First-principles data

Compound & Space group & Functional & Modulus of elasticity in shear [GPa] & Young modulus [GPa] \\
\hline
CuLiO$_{2}$ & C2/m & r2SCAN+U & 49 & 126 \\